Computed values

Q: What does r2SCAN meta-GGA give for Nb3MoCo2Ni2Si4 in Pm, monoclinic?
A: The magnetic moment is 0.00 μB per atom.

Task: estimate the r2SCAN+rVV10 result for BaDyCuSe3 in Cmcm, orthorhombic (remark: 4f moments left out).
Answer: magnetic moment 0.00 μB per atom

Task: estimate the r2SCAN+rVV10 result for orthorhombic Ga2Se3.
Answer: magnetic moment 0.00 μB per atom

Q: What does HSE06 hybrid DFT give for CdSO4 in Cmcm?
A: The magnetic moment is 0.00 μB per atom.

Task: estimate the r2SCAN meta-GGA result for CdHfO3 in R3c, rhombohedral.
Answer: magnetic moment 0.00 μB per atom

Task: estimate the r2SCAN meta-GGA result for ZrAsP in Pmma, orthorhombic.
Answer: magnetic moment 0.00 μB per atom

Task: estimate the r2SCAN meta-GGA result for Ta2Ni3Pd3 in P4mm.
Answer: magnetic moment 0.00 μB per atom

Task: estimate the r2SCAN+rVV10 result for WMo2Te6 in P2_1/m, monoclinic.
Answer: magnetic moment 0.00 μB per atom

Task: estimate the r2SCAN meta-GGA result for Be2TeO5 in C2/c, monoclinic.
Answer: magnetic moment 0.00 μB per atom

Q: What does r2SCAN meta-GGA give for AgSbO3 in R-3c, rhombohedral?
A: The magnetic moment is 0.00 μB per atom.

Task: estimate the vdW-DF3-opt2 result for TaW2ReS8 in Cm.
Answer: magnetic moment 0.00 μB per atom

Task: estimate the r2SCAN meta-GGA result for Sr3GeS in Pnma, orthorhombic.
Answer: magnetic moment 0.00 μB per atom

Task: estimate the r2SCAN meta-GGA result for Zr4Mn3Fe2Ni2Ru in Amm2, orthorhombic.
Answer: magnetic moment 1.06 μB per atom

Q: What does r2SCAN meta-GGA give for Mg3Co8InB8 in P-1?
A: The magnetic moment is 0.00 μB per atom.

Q: What does r2SCAN+U give for SrLa2Co2O6 in C2/m?
A: The magnetic moment is 0.00 μB per atom.

Task: estimate the r2SCAN meta-GGA result for BaIr2 in P4_132, cubic.
Answer: magnetic moment 0.00 μB per atom